Crystal  System  Theory  Remark  Thermochemical onset at 0 K [eV]
electron ionization of gaseous AlCl2(NH2) with neutral loss of AlCl2 to leave NH2⁺ and 2 free electrons  -  r2SCAN-D4//ωB97X-D3(BJ)  not checked against measurements  15.41
gas-phase dissociative ionization e⁻ + TeCl(NEtMe) → Te(NEtMe)⁺ + Cl + 2 e⁻  -  CCSD(T)//ωB97X-D3(BJ)  not checked against measurements; a ground state's spin is unsure  9.99
the gas-phase dissociative electron attachment e⁻ + IrOF4 → IrF4 + O⁻  -  PBE0-D3(BJ)//ωB97X-D3(BJ)  not checked against measurements  1.24
reaction WO(NH2)2(g) + e⁻ → WO(NH2)⁻(g) + NH2(g)  -  B2GP-PLYP-D3(BJ)//ωB97X-D3(BJ)  not checked against measurements; a ground state's spin is unsure  3.49
gas-phase dissociative ionization e⁻ + FeCp(CO)2 → FeCp(CO) + CO⁺ + 2 e⁻  -  r2SCAN-D4//ωB97X-D3(BJ)  not checked against measurements  15.80
gas-phase ion-pair formation e⁻ + MgMe → Mg⁺ + CH3⁻ + e⁻  -  r2SCAN-D4//ωB97X-D3(BJ)  not checked against measurements  8.65
gas-phase ion-pair formation e⁻ + SeMe(SH) → SeMe⁺ + SH⁻ + e⁻  -  B2GP-PLYP-D3(BJ)//ωB97X-D3(BJ)  not checked against measurements  8.97
gas-phase ion-pair formation e⁻ + CH2CHO → CH2=C=O⁺ + H⁻ + e⁻  parent molecule: vinoxy radical  B2GP-PLYP-D3(BJ)//ωB97X-D3(BJ)  not checked against measurements  10.41
the gas-phase ion-pair formation e⁻ + WOCl4(NHMe2) → WCl4(NHMe2)⁺ + O⁻ + e⁻  -  PBE0-D3(BJ)//ωB97X-D3(BJ)  not checked against measurements  11.60
the gas-phase ion-pair formation e⁻ + W(CO)4(N2) → W(CO)3(N2)⁻ + CO⁺ + e⁻  -  B2GP-PLYP-D3(BJ)//ωB97X-D3(BJ)  not checked against measurements  14.29
gas-phase dissociative electron attachment e⁻ + Co(OMe)2 → Co(OMe) + OCH3⁻  -  r2SCAN-D4//ωB97X-D3(BJ)  not checked against measurements; a ground state's spin is unsure  2.46
gas-phase dissociative ionization e⁻ + SiMe(SiH3) → SiMe + SiH3⁺ + 2 e⁻  -  CCSD(T)//ωB97X-D3(BJ)  not checked against measurements  10.66
gas-phase dissociative electron attachment e⁻ + BMe → B⁻ + CH3  -  r2SCAN-D4//ωB97X-D3(BJ)  not checked against measurements  3.15
the gas-phase dissociative electron attachment e⁻ + TaCl4(OiPr) → TaCl4⁻ + OiPr  -  r2SCAN-D4//ωB97X-D3(BJ)  not checked against measurements; a ground state's spin is unsure  2.47
the gas-phase dissociative ionization e⁻ + H2NO → NH2⁺ + O + 2 e⁻  -  B2GP-PLYP-D3(BJ)//ωB97X-D3(BJ)  not checked against measurements  14.79
gas-phase dissociative electron attachment e⁻ + Ir(MeCp)(CO) → Ir(CO) + MeCp⁻  -  r2SCAN-D4//ωB97X-D3(BJ)  not checked against measurements; a ground state's spin is unsure  1.71